Calculated properties

formula & space group & functional & electronic DOS in a window of about ±0.2 eV centered on the Fermi energy [states/eV per atom] \\
\hline
intermetallic La$_2$Pd$_2$Au$_3$ & #12 & r²SCAN & 0.415 \\
lanthanum nickel germanide (LaNiGe) & #129 & BLYP & 0.800 \\